DFT results

orthorhombic Tl2TiO5 (012) surface in Pnma, No. 62
functional: r2SCAN
surface energy per unit area: 0.9 J/m²

tetragonal ThFe2Ge2 (105) surface in I4/mmm, No. 139
functional: r2SCAN
surface energy per unit area: 1.4 J/m²

monoclinic Mg3Te2Se (010) surface in Cc, No. 9
functional: r2SCAN+rVV10
surface energy per unit area: 0.5 J/m²

RuOs2O6 in Pnnm, (301) surface
functional: r2SCAN
surface energy per unit area: 1.6 J/m²